Calculated properties

Crystal	Space group	System	Method	Remark	Result
Hf₃C₂N (001)	I4/mmm, No. 139	6.9 Å film	PBEsol	-	density of states within about 0.2 eV of the Fermi level 0.210 states/eV per atom
PtTiGe₂	Pmn2₁, No. 31	-	PBEsol	-	density of states within about 0.2 eV of the Fermi level 0.408 states/eV per atom
TiAl	C2/m	(010) surface, 4.4 Å film	PBE	-	density of states within about 0.2 eV of the Fermi level 0.908 states/eV per atom
L10 AuPd (110)	P4/mmm, No. 123	12.0 Å film	LDA	doubtful	density of states within about 0.2 eV of the Fermi level 0.692 states/eV per atom
TiWO₄ (010)	Cmmm, No. 65	6.9 Å film	PBE	-	density of states within about 0.2 eV of the Fermi level 0.793 states/eV per atom
Si3C	R3m	(11-20) surface, 16.5 Å film	r²SCAN	-	density of states within about 0.2 eV of the Fermi level 0.177 states/eV per atom
Ag2Cd	Immm	-	PBEsol	-	density of states within about 0.2 eV of the Fermi level 0.297 states/eV per atom; mean Fermi velocity 13.13 10⁵ m/s
NbTaC₂ (110)	P4/mmm, No. 123	8.9 Å film	LDA	doubtful	density of states within about 0.2 eV of the Fermi level 0.421 states/eV per atom
rock-salt NiO (001)	-	6.1 Å film	PBE	doubtful	density of states within about 0.2 eV of the Fermi level 0.970 states/eV per atom
CoRh (112̄0)	P6̄m2, No. 187	7.9 Å film	LDA (VWN)	-	density of states within about 0.2 eV of the Fermi level 1.745 states/eV per atom; spin polarisation near the Fermi level -20.29 %; largest spin moment on one atom 1.928 μB
ZnIrHfCa (110)	F4̄3m, No. 216	4.7 Å film	RPBE	-	density of states within about 0.2 eV of the Fermi level 0.959 states/eV per atom
MoMnN₂ (112̄0)	P6₃/mmc, No. 194	4.2 Å film	LDA	-	density of states within about 0.2 eV of the Fermi level 0.774 states/eV per atom; spin polarisation near the Fermi level -1.24 %
InPd₂Sb	Pmma, No. 51	-	PBE	-	density of states within about 0.2 eV of the Fermi level 0.364 states/eV per atom
IrWO₄ (001)	P2₁/c, No. 14	10.4 Å film	r²SCAN	-	density of states within about 0.2 eV of the Fermi level 0.264 states/eV per atom
bcc Fe	Im-3m	(001) surface, 5.7 Å film	r²SCAN	-	density of states within about 0.2 eV of the Fermi level 0.974 states/eV per atom; spin polarisation near the Fermi level -70.26 %; largest spin moment on one atom 3.188 μB
Hg₂Mg (110)	I4/mmm, No. 139	8.3 Å film	PBE	-	density of states within about 0.2 eV of the Fermi level 0.432 states/eV per atom
ReMoS₄	C2/m, No. 12	ultrathin sheet, 3 layers	r2SCAN+D3(BJ)-ATM	-	density of states within about 0.2 eV of the Fermi level 0.437 states/eV per atom
SnGe	P6₃/mmc, No. 194	-	PBE	-	density of states within about 0.2 eV of the Fermi level 0.501 states/eV per atom; mean Fermi velocity 11.16 10⁵ m/s
Ir3Pt	Pmmn	-	PBE	-	density of states within about 0.2 eV of the Fermi level 1.051 states/eV per atom
HfZrN₂ (110)	P4/mmm, No. 123	9.0 Å film	BLYP	-	density of states within about 0.2 eV of the Fermi level 0.437 states/eV per atom
FeNi (001)	C2/m, No. 12	17.0 Å film	r²SCAN	-	density of states within about 0.2 eV of the Fermi level 0.692 states/eV per atom; spin polarisation near the Fermi level -58.92 %; largest spin moment on one atom 3.111 μB
B2 InPd (110)	-	11.5 Å film	PBEsol	-	density of states within about 0.2 eV of the Fermi level 0.429 states/eV per atom
W₂NbCN₂	C2, No. 5	-	PBE	-	density of states within about 0.2 eV of the Fermi level 0.301 states/eV per atom
Hf2Ta3C5	I4/mmm	(110) surface, 9.1 Å film	PBE	-	density of states within about 0.2 eV of the Fermi level 0.238 states/eV per atom
Pd₃Ir₂	Immm, No. 71	-	vdW-DF-cx	-	density of states within about 0.2 eV of the Fermi level 1.356 states/eV per atom
GdC2	I4/mmm	(110) surface, 7.8 Å film	PBEsol	not the ground state	density of states within about 0.2 eV of the Fermi level 0.362 states/eV per atom; spin polarisation near the Fermi level -24.35 %; largest spin moment on one atom 6.758 μB
NbSe₂	P6₃/mmc, No. 194	ultrathin sheet, 1 layer	SCAN	-	density of states within about 0.2 eV of the Fermi level 0.857 states/eV per atom
PtVSSe₃	Pm, No. 6	ultrathin sheet, 1 layer	PBE+D3(BJ)	-	density of states within about 0.2 eV of the Fermi level 0.442 states/eV per atom; spin polarisation near the Fermi level 51.13 %; largest spin moment on one atom 1.032 μB
Ga₂PtFe (110)	P4/mmm, No. 123	10.5 Å film	PBE	doubtful	density of states within about 0.2 eV of the Fermi level 0.674 states/eV per atom
NbTaC	-	(112̄0)-oriented film, about 9 Å thick, with Hf for the outermost Ta	PBEsol	-	density of states within about 0.2 eV of the Fermi level 0.539 states/eV per atom
GeSb₂Se₂Te₂ (101̄1)	R3̄m, No. 166	7.1 Å film	r²SCAN	-	density of states within about 0.2 eV of the Fermi level 0.364 states/eV per atom
C49 ZrSi₂ (001)	-	3.7 Å film	PBE	-	density of states within about 0.2 eV of the Fermi level 0.556 states/eV per atom